Simulation summary

zinc-blende GeSi, substitutional Nb on the Ge site (Nb(Ge)) by DD-RSH-CAM (remark: a charge may not be stable; unreliable, as a larger cell changes the relaxation energy greatly) => mean phonon energy ħω for electron capture at q = 0 27 meV